Q: What does DFT (PBEsol) give for C atom adsorption on the (111) surface of cubic cobalt [Fm-3m, No. 225] ((1×1) (332) vicinal, B step (close-packed, triangular microfacet), w = 11.3 Å, step-site C with 1 + 2 + 2 Co neighbours (foot + terrace + edge), C spacing along the step 7.3 Å) (remark: not checked against measurements)?
A: The E − E(most stable terrace site) is -0.42 eV.